First-principles data

corundum (alumina), complex formed by interstitial oxygen and silicon replacing aluminum, charge 0, spin 1/2, about C1 symmetry, nucleus: Si with 6 O at 1.70 to 1.95 Å, part of the defect, 3.72 Å from the atom with the most spin by HSE06 (remark: this charge is never the stable one; the isotropic part lacks core polarization) → isotropic hyperfine constant a(²⁹Si) -13.6 MHz, ²⁹Si anisotropic hyperfine parameter b (with A∥ = a + 2b) -1.20 MHz
3C-SiC in F-43m, B on Si's site next to B on Si's site, 3C polytype, charge -1, spin 1/2, about Cs symmetry, nucleus: Si with 4 C at 1.87 to 1.90 Å, 1.87 Å from the atom with the most spin, mean of 2 alike by DD-PBE0 on HSE06 geometries (remark: the isotropic part lacks core polarization) → isotropic hyperfine constant a(²⁹Si) 25.5 MHz, ²⁹Si anisotropic hyperfine parameter b (with A∥ = a + 2b) 0.84 MHz
Si2N2O in Cmc21, Al on Si's site next to B on Si's site, charge +1, spin 3/2, about C1 symmetry, nucleus: Si with 1 O at 1.60 Å and 3 N at 1.70 to 1.77 Å, 3.45 Å from the atom with the most spin by DD-PBE0 on HSE06 geometries (remark: the isotropic part lacks core polarization) → isotropic hyperfine constant a(²⁹Si) 9.45 MHz, ²⁹Si anisotropic hyperfine parameter b (with A∥ = a + 2b) 0.20 MHz
diamond cubic Si in Fd-3m, Ge on Si's site next to interstitial Cu, charge 0, spin 1/2, about C2v symmetry, nucleus: Si with 4 Si at 2.36 Å, 4.71 Å from the atom with the most spin, mean of 2 alike by DD-PBE0 on HSE06 geometries (remark: probably depends on the cell's size; the isotropic part lacks core polarization) → isotropic hyperfine constant a(²⁹Si) -26.0 MHz, ²⁹Si anisotropic hyperfine parameter b (with A∥ = a + 2b) -0.31 MHz
baddeleyite-type hafnium oxide, complex formed by silicon replacing hafnium and silicon replacing hafnium, charge +1, spin 1/2, about C1 symmetry, nucleus: Si with 4 O at 1.65 to 1.71 Å, part of the defect, 3.2 Å from the atom with the most spin by DD-PBE0 on HSE06 geometries (remark: the isotropic part lacks core polarization) → isotropic hyperfine constant a(²⁹Si) 0.21 MHz, ²⁹Si anisotropic hyperfine parameter b (with A∥ = a + 2b) -0.28 MHz
zircon-type hafnium silicate, titanium replacing hafnium, charge -1, spin 1/2, about D2d symmetry, nucleus: Si with 4 O at 1.61 to 1.63 Å, 3.6 Å from the atom with the most spin, mean of 4 alike by r2SCAN on HSE06 geometries (remark: the isotropic part lacks core polarization) → isotropic hyperfine constant a(²⁹Si) 0.64 MHz, ²⁹Si anisotropic hyperfine parameter b (with A∥ = a + 2b) 0.29 MHz
β-silicon nitride, mercury replacing silicon, charge 0, spin 1, about Cs symmetry, nucleus: Si with 4 N at 1.71 to 1.73 Å, 1.73 Å from the atom with the most spin by r2SCAN on HSE06 geometries (remark: the isotropic part lacks core polarization) → isotropic hyperfine constant a(²⁹Si) 13.5 MHz, ²⁹Si anisotropic hyperfine parameter b (with A∥ = a + 2b) 0.19 MHz
zinc-blende SiGe in F-43m, no. 216, manganese interstitial defect, an ordered alloy, charge +2, spin 5/2, about Td symmetry, nucleus: Si with 4 Ge at 2.40 to 2.47 Å and 1 Mn at 2.51 Å, 2.51 Å from the atom with the most spin, mean of 4 alike by PBEsol on HSE06 geometries (remark: the isotropic part lacks core polarization) → isotropic hyperfine constant a(²⁹Si) 3.20 MHz, ²⁹Si anisotropic hyperfine parameter b (with A∥ = a + 2b) 1.04 MHz
low quartz (silica), complex formed by interstitial oxygen and hafnium replacing silicon, charge +2, spin 1, about C1 symmetry, nucleus: Si with 4 O at 1.56 to 1.90 Å, 2.73 Å from the atom with the most spin by PBEsol on HSE06 geometries (remark: the isotropic part lacks core polarization) → isotropic hyperfine constant a(²⁹Si) -17.3 MHz, ²⁹Si anisotropic hyperfine parameter b (with A∥ = a + 2b) -2.90 MHz
wurtzite aluminum nitride in P63mc, no. 186, complex formed by yttrium replacing aluminum and silicon replacing aluminum, charge 0, spin 1/2, about C1 symmetry, nucleus: Si with 4 N at 1.76 to 1.87 Å, part of the defect and with the most spin by HSE06 (remark: the isotropic part lacks core polarization) → isotropic hyperfine constant a(²⁹Si) -85.9 MHz, ²⁹Si anisotropic hyperfine parameter b (with A∥ = a + 2b) -19.3 MHz
h-BN in P63/mmc, O on N's site next to Si on B's site, at the measured lattice, charge +1, spin 1/2, about Cs symmetry, nucleus: Si with 2 N at 1.68 Å and 1 O at 1.75 Å, part of the defect and with the most spin by DD-PBE0 on HSE06 geometries (remark: the isotropic part lacks core polarization) → isotropic hyperfine constant a(²⁹Si) -1097 MHz, ²⁹Si anisotropic hyperfine parameter b (with A∥ = a + 2b) -62.7 MHz